Simulation summary

Q: What does DFT (r2SCAN) give for SiBAs (space group Imm2) (temperature: 300, grain: 20)?
A: The c-axis lattice thermal conductivity at 300 K from the Boltzmann transport equation with r2SCAN is 113.80 W/(m·K).